Simulation summary

Ge4 Ir3 Na4 Ru1 (space group P-4m2, #115) by DFT-r2SCAN => shear modulus 30 GPa, Young's modulus 76 GPa
Cd28 Li3 Se32 V1 (space group P-42m, #111), Ag in an interstitial position by r²SCAN+rVV10 => binding energy of one added Ag atom 0.09 eV, volume that one added Ag atom takes up 10.9 Å³, change of the cell's net moment with one Ag atom added 1 μB
Au1 Pd1 Si2 Th1 (space group I-4m2, #119) by DFT-r2SCAN => volume 18.4 Å³ per atom
Se2S7 (space group P31) by r²SCAN+rVV10 => shear modulus 4 GPa, Young's modulus 10 GPa
B3 F1 N2 O1 (space group P2_1, #4) by r²SCAN+rVV10 => hole self-trapping energy 0.08 eV, depth of the self-trapped hole's level 0.37 eV
K4 O5 Pt1 (space group C2, #5) by DFT-r2SCAN (remark: the crystal is unstable) => energy to give off O2 -0.55 eV per molecule
As2 Ba1 Ir1 (space group Cmcm, #63), (001) slab by DFT-r2SCAN => surface energy 0.68 J/m²
CaMgGe2O6 (space group C2/c) by DFT-r2SCAN => calculated band gap 4.06 eV